Calculated properties

DFT (r2SCAN) gives SrLa2In6 (P6/mmm) a wavelength of the dip in R(λ) of 450 nm and a reflectivity at the dip wavelength of 46 %. DFT (r2SCAN) gives CsSb(PO4)2 (P-3) a stiffness coefficient c11 of 97.9 GPa, a stiffness coefficient c12 of 6.0 GPa, a stiffness coefficient c13 of 17.7 GPa, a stiffness coefficient c33 of 39.3 GPa, a stiffness coefficient c44 of 23.0 GPa and a stiffness coefficient c14 of -1.5 GPa. DFT (r2SCAN) gives VPd2Ag (P4/mmm) a minimum V–Pd interatomic distance of 2.67 Å and a NN Ag–Ag separation of 2.81 Å. hybrid DFT (HSE06) predicts that LiSr4Si4N8F (P4nc) has a calculated minimum direct band gap of 3.53 eV and a calculated E_gap with SO coupling of 3.53 eV. DFT (r2SCAN) gives B2Cu5Rh5 (F-43m, #216) a Rh-4d N(EF) per eV per Rh atom of 0.78, a Cu-3d N(EF) per eV per Cu atom of 0.15 and a B-2p N(EF) per eV per B atom of 0.12. r2SCAN+rVV10 predicts that Fr2Te5 (C2/m, #12) has a NN Te–Te separation of 2.78 Å and a minimum Fr–Te interatomic distance of 3.93 Å. DFT (r2SCAN) predicts that RbTaTeO6 (P-31c) has a mean atomic volume of 17.0 Å^3/atom. r2SCAN+U gives O6PuU2 (Immm, #71) a valence-band effective DOS at room temperature of 4e+20 per cm³, an E(VB) − E(VB−1) in the spin channel of the valence-band maximum of 0.02 eV and an energy separation between the spin-up and spin-down valence-band maxima of 2.56 eV. DFT (r2SCAN) gives Al2HfIr (Cmcm, #63) a Hf-5d N(EF) per eV per Hf atom of 0.69, an Ir-5d N(EF) per eV per Ir atom of 0.32 and an Al-3p N(EF) per eV per Al atom of 0.21. DFT (r2SCAN) gives Al2Cu2Ni (C2/c, #15) an average Bader charge of Ni of -1.48 e, an average Bader charge of Cu of -0.82 e and an average Bader charge of Al of 1.56 e. DFT (r2SCAN) predicts that lanarkite (O5Pb2S) has an oxygen 2p occupation number per atom of 4.9 and a normalized first moment of the occupied O 2p projected density of states about the VBM of -3.03 eV. DFT (r2SCAN) predicts that Li3Pa2ZrSe6 (C2/m) has a net magnetization of 0.00 μ_B/atom. DFT (r2SCAN) predicts that La2Pd4Si3P (P4mm) has a La-5d N(EF) per eV per La atom of 0.55, a La-4f N(EF) per eV per La atom of 0.080, a Pd-4d N(EF) per eV per Pd atom of 0.30, a Si-3p N(EF) per eV per Si atom of 0.37 and a P-3p N(EF) per eV per P atom of 0.22. DFT (r2SCAN) predicts that C2NbTh (Pnma, #62) has a density of states at the Fermi level with spin-orbit coupling of 0.32 per eV per atom. r2SCAN+U predicts that MgO40Ti23 (Cm, #8) has a calculated energy band gap of 0.82 eV. DFT (r2SCAN) gives GeHfPd2 (Cmcm, #63) a Pd-site Vzz of 4.55 ×10²¹ V/m², an EFG asymmetry parameter η at the Pd site of 0.80, an unsigned quadrupole coupling constant (QCC) of Pd of 72.6 MHz, a highest-frequency Pd NQR line of 19.9 MHz, a Hf-site Vzz of -7.60 ×10²¹ V/m² and an EFG asymmetry parameter η at the Hf site of 0.59.